Computed values

[DFT-PBE] zinc cadmium magnesium oxide (ZnCdMg4O6) in Cm: average Mg-site bond length (4 nearest neighbors) = 2.025 Å